First-principles data

Within HSE06, a gallium vacancy near the interface of Al2SiO5 with the (0001) surface of GaN (6.1 Å into the GaN from interface 1, the Ga face, (0001), of GaN against Al2SiO5, at a site bonded to 4 N) (remark: one site in one model; a broken-symmetry spin state) is found to have a net spin moment of the cell at charge +1 of 0.00 Bohr magnetons, a shortest N-N distance across the vacancy in charge state +1 of 3.56 Å and a max. Hirshfeld spin per atom (N, q = +1) of 0.76 Bohr magnetons.
Within HSE06, an extra hydrogen atom in an interstitial position near the (001) Si/SiO2 boundary (atomistic model 2) (1.4 Å into the Si from interface 1, bonded to 2 Si at charge +1, bonded to 1 Si at charge -1) (remark: one site in one model) is found to have a net spin moment of the cell at charge 0 of 1 Bohr magnetons, a shortest bond length of the H atom, to Si, charge state 0 of 1.490 Å, a net atomic charge on the H atom from IAO population analysis, charge state 0 of -0.10 e and a max. Hirshfeld spin per atom (Si, q = 0) of 0.53 Bohr magnetons.
an O vacancy with Mg in place of Hf beside it near the interface of monoclinic HfO2(001) on amorphous SiO2 (0.2 Å into the monoclinic HfO2 from interface 1) was studied in HSE06 (remark: one site in one model), where its net spin moment of the cell at charge 0 equals 0.00 Bohr magnetons.
Within HSE06, nitrogen vacancy near the HfO2/GaN(0001) interface (0.9 Å into the GaN from interface 2, the N face, (000-1), of GaN against HfO2, at a site bonded to 3 Ga + 1 Hf) (remark: one site in one model) is found to have a net spin moment of the cell at charge +1 of 0.00 Bohr magnetons and a shortest Ga-Ga distance across the vacancy in charge state +1 of 2.81 Å.
an O vacancy with 2 N in place of 2 O beside it near the interface of amorphous Al2O3 on β-Ga2O3(-201) (1.1 Å into the β-Ga2O3 from interface 1) was studied in HSE06 (remark: one site in one model; involves a charge at which two N have bonded as N2 or its anion; the defect moves or rebonds away from this site), where its net spin moment of the cell at charge +6 equals 0.00 Bohr magnetons.
O interstitial near the amorphous Al2O3/amorphous In3GaZn2O8 interface (2.9 Å into the amorphous Al2O3 from interface 2, bonded to 2 Al + 1 In at charge +2, bonded to 2 Al + 1 Zn at charge -2) was studied in HSE06 (remark: one site in one model; the defect moves or rebonds away from this site; its depth differs with its charge), where its net spin moment of the cell at charge +2 equals 0.00 Bohr magnetons, its shortest bond length of the O atom, to Al, charge state +2 equals 1.740 Å and its net atomic charge on the O atom from IAO population analysis, charge state +2 equals -0.88 e.
Within HSE06, a germanium vacancy (V_Ge) in the vicinity of the Ge(001)-HfO2 interface (4.7 Å into the Ge from interface 1, the upper (001) face of Ge against HfO2, at a site bonded to 4 Ge) (remark: one site in one model) is found to have a net spin moment of the cell at charge -2 of 0.00 Bohr magnetons and a shortest Ge-Ge distance across the vacancy in charge state -2 of 3.08 Å.
Within HSE06, an N vacancy near the interface of SiO2 on Si3N4 (model 2) (4.9 Å into the amorphous Si3N4 from interface 2, at a site bonded to 3 Si) (remark: one site in one model) is found to have a net spin moment of the cell at charge -1 of 0.00 Bohr magnetons and a shortest Si-Si distance across the vacancy in charge state -1 of 2.28 Å.
Within HSE06, near-interface oxygen vacancy in a-HfO2/a-In2O3 (5.0 Å into the amorphous In2O3 from interface 1, at a site bonded to 4 In) (remark: one site in one model) is found to have a net spin moment of the cell at charge 0 of 0.00 Bohr magnetons and a shortest In-In distance across the vacancy in charge state 0 of 3.05 Å.
V_Ga near the interface of Al2O3 with the As-terminated (001) face of In0.5Ga0.5As (8.3 Å into the In0.5Ga0.5As from interface 1, the upper As-terminated (001) face of In0.5Ga0.5As against Al2O3, at a site bonded to 4 As) was studied in HSE06 (remark: one site in one model; the defect moves or rebonds away from this site), where its net spin moment of the cell at charge 0 equals 1 Bohr magnetons, its shortest As-As distance across the vacancy in charge state 0 equals 2.48 Å and its max. Hirshfeld spin per atom (Ga, q = 0) equals 0.35 Bohr magnetons.
the near-interfacial C_Si defect with H incorporated in Si4O5N2-on-Si(001) (3.5 Å into the Si from interface 1) was studied in HSE06 (remark: one site in one model), where its net spin moment of the cell at charge 0 equals 1 Bohr magnetons and its max. Hirshfeld spin per atom (Si, q = 0) equals 0.47 Bohr magnetons.
an O atom taking the place of an N dangling-bond atom backed by two Ga and one Al, near the interface of Si3N4 deposited on polar-face Al0.25Ga0.75N (1.1 Å into the Al0.25Ga0.75N from interface 2, the N face, (000-1), of Al0.25Ga0.75N against Si3N4) was studied in HSE06 (remark: one site in one model), where its net spin moment of the cell at charge 0 equals 0.00 Bohr magnetons, its shortest bond length of the O atom, to Al, charge state 0 equals 1.818 Å and its net atomic charge on the O atom from IAO population analysis, charge state 0 equals -0.80 e.